Calculated properties

Ga$_4$As$_3$N in P$\bar{4}$3m, no. 215
functional: DFT (PBEsol)
atomic volume: 19.4 A^3/atom

cadmium copper aluminum oxide (CdCuAl$_4$O$_8$) in F$\bar{4}$3m, no. 216
functional: PBE+U
largest atomic spin magnetic moment: 0.516 μ_B
energy of mixing ΔE$_{mix}$ (reference states: CuAl$_2$O$_4$ and CdAl$_2$O$_4$, both in space group Fd$\bar{3}$m): 16.60 meV atom⁻¹

Al$_3$PAs$_2$ in C222, no. 21, neutral Al-on-As antisite defect (site 1 of 3), calculated in a cell of 24 atoms
functional: DFT (PBE)
remark: doubtful
total spin moment m$_s$ of the cell: 0.445 μ_B
largest atomic spin magnetic moment: 0.045 μ_B

HfZrS4 in P21/m, In substituting for Zr, 1 in 4
functional: DFT (PBEsol)
substitution energy E$_{sub}$: 4.69 eV